DFT results

When FeGeF6 (R-3) is calculated with MS-PBEl (remark: doubtful: the run may have ended in a false, metastable or unconverged electronic or spin state), the calculated energy gap is 0.00 eV.
We ran PBEsol on In2Ge2S7 (C2/m) and found that its mean radius of the first coordination shell around the sulfur site is 2.226 Å.
Experimentally, NaNbO3 (perovskite, Pbcm) has a static permittivity of 350. We ran r2SCAN+D3(BJ) on ilmenite-type sodium niobate and found that its ε(0) is 13.8.
We ran SevenNet-l3i5 (machine-learned potential) on CrB (Cmcm) (+1.2% shear strain between [100] and [010]) (remark: without LO-TO splitting) and found that its maximum zone-center phonon frequency (no LO-TO splitting) is 792 1/cm.
When Ga3Al2AsSb4 (Imm2) is calculated with PBEsol, the calculated direct band gap is 0.275 eV.
We ran r2SCAN on FeMg2 (Cmcm) and found that its atomic volume is 17.6 Å³/atom.
When KBiSeTe (R3m) is calculated with HSE06, the formation energy from the elements is -0.76 eV/atom.
We ran MS-B86bl on TaNi (P4/nmm) and found that its DOS near E_F (about ±0.2 eV) is 0.533 states/eV per atom and its Fermi velocity averaged over the Fermi surface is 4.414 10⁵ m/s.
When WTi2VC4 (Pmm2) is calculated with r2SCAN-L (remark: doubtful: it includes the strain energy of another functional's geometry), the formation energy from the elements is -0.20 eV/atom.
We ran optB88-vdW on NbAu2 (P6/mmm) (pressurized to 12 GPa) (remark: without LO-TO splitting) and found that its maximum zone-center phonon frequency (no LO-TO splitting) is 191 1/cm.
When RbKMgCl4 (I4mm) is calculated with PBEsol, the calculated energy gap is 4.84 eV.
When CdZn4Se4Te (Imm2) is calculated with PET-MAD-S 1.6 (machine-learned potential), the atomic volume is 25.0 Å³/atom.
When LaAuGa6 (P4/mmm) (pressurized to 5 GPa) is calculated with PBEsol, the atomic volume is 18.3 Å³/atom.
We ran HSE06 on AuAlS2 (C2/c) (under biaxial strain of -1.5% in the (001) plane) and found that its calculated energy gap is 1.49 eV.
We ran PBEsol on BeZnSnSiP4 (I-4) and found that its conduction-band effective mass is 0.29 m0.
We ran r2SCAN on KLiSnS2 (C2/m) (pressurized to 3 GPa) and found that its calculated energy gap is 2.18 eV.